First-principles data

| compound | space group | functional | remark | formation energy [eV per atom] |
|---|---|---|---|---|
| MnNa<sub>2</sub>O<sub>3</sub> | C2/m | r2SCAN meta-GGA | not the ground state | -2.03 |